At the PBEsol level, CuHg2BS4 in I-4, no. 82 shows an elastic tensor component C33 of 99.72 GPa, an elastic tensor component C44 of 39.48 GPa, a polycrystalline Poisson's ratio ν (Hill average) of 0.343, a v_L (polycrystal) of 4.304 km/s, a speed of sound (shear waves, polycrystal) of 2.106 km/s and an elastic Debye temperature θ_D of 265.1 K.

At the MACE-MPA-0 (machine-learned potential) level, CaNbSbO6 in Cm, no. 8 shows a compression modulus of 82 GPa.

According to r2SCAN+D3(BJ), Nb3SeTe8 in C2/m, no. 12 (under +2.25% shear between [100] and [010]) (remark: without LO-TO splitting) has a highest optical phonon frequency at Γ of 241 1/cm.

At the r2SCAN+SOC level, LaAg2Al2 in I4/mmm, no. 139 (under biaxial strain of +1.5% in the (110) plane) shows a cell volume per atom of 21.8 Å³ per atom.